| Compound | Symmetry | System | experiment | Method | Remark | Result |
|---|---|---|---|---|---|---|
| LiPdGaCl6 | P-31c | - | - | DFT-PBEsol | doubtful: a missing or small moment may come from starting with too little spin, or none | electronic density of states near the Fermi level (within about 0.4 eV) 0.482 states/eV per atom |
| HfSiO4 | P-3m1 | on the lattice of GeSiO4 | unstrained HfSiO4 (amorphous): band gap 6.0 eV | DFT-PBE | - | theoretical band gap 3.74 eV |
| Pb3SnTi2O9 | P4/mmm | - | - | PBE+U | - | theoretical direct band gap 2.329 eV |
| Ge5STe4 | Cm | - | - | DFT-PBE | - | effective mass of electrons 0.22 m_0 |